{"compound": "cubic (zinc blende) Al0.75Sc0.25N with 2.08% cation substitution by Ca and 2.08% anion substitution by O", "system": "stress-free, one quasi-random Al35Sc12CaN47O cell", "method": "r²SCAN+rVV10", "volume per cation [Å³]": 22.86}
{"compound": "polar orthorhombic (Pca21) ZrO2 with Er on 6.25% of the cation sites and compensating vacancies on 1.56% of the O sites", "system": "(111) film at 0% biaxial strain, one quasi-random Zr30Er2O63 cell, uniform polarization reversal through the tetragonal structure", "method": "r²SCAN+rVV10", "remark": "4f levels left out", "V_TS per cation [Å³]": 34.17, "theoretical energy band gap (at the transition state) [eV]": 4.1}
{"compound": "vacancy-compensated Ga-doped Pca2₁ ZrO2, Ga on 6.25% of cation sites and vacancies on 1.56% of O sites", "system": "clamped to the polar phase's (001) plane at +1% biaxial strain, in its own lowest orientation, one quasi-random Zr30Ga2O63 cell", "method": "r²SCAN+rVV10", "volume per cation [Å³]": 34.06, "average biaxial film stress σ_f (compressive negative) [GPa]": 2.4}
{"compound": "rock-salt AlN co-doped with 25 at.% Mg and 25 at.% Sn (cation basis)", "system": "stress-free, one quasi-random Al24Mg12Sn12N48 cell", "method": "r²SCAN+rVV10", "volume per cation [Å³]": 19.38}